With r2SCAN, we obtain for an In atom (neighbours O at 2.10, 2.15, 2.20 and 2.32 Å; nearest metal Zn at 3.15 Å; 2.25 Å from the defect) with the most spin in its sphere at an O vacancy holding one H (charge 0; as H on metal; the missing O was bonded to 1 In, 1 Ga and 1 Zn; nearest metals Zn at 2.1 Å, Ga at 2.2 Å, In at 2.3 Å, Zn at 2.8 Å and In at 3.0 Å) in reduced-density amorphous InGaZnO4 (ρ = 5.24 g cm⁻³) (remark: not checked against measurements; a learned potential made the glass; this method's Ga and In couplings were 30 to 70% too small in two measured radicals; the isotropic part lacks core polarization; this form is never the stable one in HSE06) a ¹¹⁵In isotropic hyperfine coupling constant of 6652 MHz, a ¹¹⁵In HFCC (smallest-magnitude principal component) of 6569 MHz, a principal value of A(¹¹⁵In) with the second-largest magnitude of 6576 MHz and a principal value of A(¹¹⁵In) with the largest magnitude of 6813 MHz.
Calculations on an In atom (neighbours O at 2.10, 2.19, 2.21 and 2.24 Å; nearest metal Zn at 3.06 Å; 2.08 Å from the defect) with the most spin in its sphere at an O vacancy (charge +1; the missing O was bonded to 2 In and 1 Ga; nearest metals In at 2.1 Å, Ga at 2.5 Å, In at 2.6 Å, Zn at 3.1 Å and In at 4.0 Å) in amorphous oxide with a metal composition of In:Ga:Zn = 1:1:2 with LAK on r²SCAN geometries (remark: not checked against measurements; a learned potential made the glass; the isotropic part lacks core polarization; this form is never the stable one in HSE06) yield a ¹¹⁵In isotropic hyperfine coupling constant of 4888 MHz, a ¹¹⁵In HFCC (smallest-magnitude principal component) of 4800 MHz, a principal value of A(¹¹⁵In) with the second-largest magnitude of 4816 MHz and a principal value of A(¹¹⁵In) with the largest magnitude of 5047 MHz.
With r2SCAN, we obtain for an In atom (neighbours O at 2.09, 2.10, 2.11, 2.13, 2.23 and 2.31 Å; nearest metal Ga at 2.99 Å; 2.71 Å from the defect) at interstitial H (charge 0; as H on metal; nearest metals Ga at 1.9 Å, Ga at 2.5 Å, In at 2.7 Å, Ga at 2.7 Å and In at 2.7 Å) in amorphous InGaO_x (In/Ga = 1/1) (remark: a learned potential made the glass; this method's Ga and In couplings were 30 to 70% too small in two measured radicals; the isotropic part lacks core polarization; this form is never the stable one in HSE06) a ¹¹⁵In isotropic hyperfine coupling constant of -60.5 MHz, a ¹¹⁵In HFCC (smallest-magnitude principal component) of -58.9 MHz, a principal value of A(¹¹⁵In) with the second-largest magnitude of -59.4 MHz and a principal value of A(¹¹⁵In) with the largest magnitude of -63.2 MHz.
With r2SCAN, we obtain for an In atom (neighbours O at 2.11, 2.14, 2.18, 2.23 and 2.32 Å; nearest metal Zn at 3.03 Å; 4.65 Å from the defect) at an O vacancy (charge +1; the missing O was bonded to 2 In and 1 Zn; nearest metals In at 1.9 Å, In at 2.0 Å, Zn at 2.1 Å, Zn at 3.4 Å and Zn at 3.4 Å) in amorphous InZnO_x (In/Zn = 1/1) (remark: not checked against measurements; a learned potential made the glass; it may ionize in a larger cell; this method's Ga and In couplings were 30 to 70% too small in two measured radicals; the isotropic part lacks core polarization; this form is never the stable one in HSE06) a ¹¹⁵In isotropic hyperfine coupling constant of 166 MHz, a ¹¹⁵In HFCC (smallest-magnitude principal component) of 163 MHz, a principal value of A(¹¹⁵In) with the second-largest magnitude of 163 MHz and a principal value of A(¹¹⁵In) with the largest magnitude of 172 MHz.
Calculations on an In atom (neighbours O at 2.10, 2.18, 2.18, 2.22, 2.25 and 2.34 Å; nearest metal Zn at 2.98 Å; 3.66 Å from the defect) at interstitial H (charge 0; as H on metal; nearest metals Zn at 1.7 Å, In at 1.9 Å, In at 3.4 Å, In at 3.5 Å and Zn at 3.6 Å) in amorphous In-Ga-Zn oxide (In:Ga:Zn = 3:1:1) with LAK on r²SCAN geometries (remark: a learned potential made the glass; the structure isn't a minimum in HSE06; the isotropic part lacks core polarization; this form is never the stable one in HSE06) yield a ¹¹⁵In isotropic hyperfine coupling constant of -63.6 MHz, a ¹¹⁵In HFCC (smallest-magnitude principal component) of -62.0 MHz, a principal value of A(¹¹⁵In) with the second-largest magnitude of -63.8 MHz and a principal value of A(¹¹⁵In) with the largest magnitude of -65.0 MHz.
Calculations on an In atom (neighbours O at 2.03, 2.10, 2.13, 2.23 and 2.31 Å; nearest metal Ga at 2.86 Å; 4.9 Å from the defect) at an O vacancy holding one H (charge 0; as H on metal; the missing O was bonded to 1 In and 2 Ga; nearest metals Ga at 1.9 Å, In at 2.1 Å, Ga at 2.6 Å, Zn at 2.7 Å and In at 3.3 Å) in amorphous oxide with a metal composition of In:Ga:Zn = 1:2:1 with r2SCAN (remark: not checked against measurements; a learned potential made the glass; this method's Ga and In couplings were 30 to 70% too small in two measured radicals; the isotropic part lacks core polarization; this form is never the stable one in HSE06) yield a ¹¹⁵In isotropic hyperfine coupling constant of 79.9 MHz, a ¹¹⁵In HFCC (smallest-magnitude principal component) of 76.0 MHz, a principal value of A(¹¹⁵In) with the second-largest magnitude of 76.9 MHz and a principal value of A(¹¹⁵In) with the largest magnitude of 86.7 MHz.
Calculations on an In atom (neighbours O at 2.10, 2.15, 2.16, 2.19, 2.36 and 2.36 Å; nearest metal In at 3.12 Å; 4.72 Å from the defect) at an O vacancy holding one H (charge 0; as H on metal; the missing O was bonded to 4 In; nearest metals In at 1.9 Å, In at 2.0 Å, In at 2.4 Å, In at 3.8 Å and In at 3.8 Å) in amorphous InGaO_x (In/Ga = 3/1) with LAK on r²SCAN geometries (remark: not checked against measurements; a learned potential made the glass; it may ionize in a larger cell; the isotropic part lacks core polarization; this form is never the stable one in HSE06) yield a ¹¹⁵In isotropic hyperfine coupling constant of 129 MHz, a ¹¹⁵In HFCC (smallest-magnitude principal component) of 127 MHz, a principal value of A(¹¹⁵In) with the second-largest magnitude of 127 MHz and a principal value of A(¹¹⁵In) with the largest magnitude of 134 MHz.